First-principles data

When the AuIn₄(0 0 1) surface (Ccce, #68) (d_slab = 6.4 Å) is calculated with PBE+D3(BJ) (remark: doubtful: it includes the strain energy of another functional's geometry), the surface energy is 0.8 J/m². When a neutral sulfur-site vacancy in SSe₂Sn₂Te (P3m1, #156) (24-atom host supercell) is calculated with PBE+D3(BJ), the mean outward shift of the defect site's first shell of neighbours is -0.372 Å and the largest shift of a host atom is 1.502 Å. We ran PET-OMat-S (machine-learned potential) on a neutral S vacancy (3-fold site) in Cs4Au6S5 (P31m) (30-atom cell, from the pure elements) and found that its formation energy is 1.6 eV. When the (010) surface of Ni2GeSi (Pmc21) (11.5 Å film) is calculated with PBE, the work function is 4.4 eV. We ran HSE06 on the ordered AlAs₀.₅Sb₀.₅(11-20) surface (R3m, #160) (d_slab = 8.5 Å) and found that its calculated band gap is 1.5 eV. When a neutral selenium-site vacancy (site 2 of 4) in Mo₂Se₈VW (P-6m2, #187) (supercell size: 36 atoms, reference: pure elements) is calculated with MACE-MPA-0 (machine-learned potential) (remark: doubtful: it includes the strain energy of another functional's geometry), the formation energy is 1.3 eV. When the ordered Cd₀.₅Zn₀.₅O(11-20) surface (P3m1, #156) (d_slab = 5.1 Å) is calculated with PBEsol, the electron affinity is 4.7 eV. We ran SevenNet-l3i5 (machine-learned potential) on GeMg₂P₆Si₂Zn (Cm, #8) and found that its transverse speed of sound in a polycrystal is 2.555 km/s and its elastic Debye temperature is 307.7 K.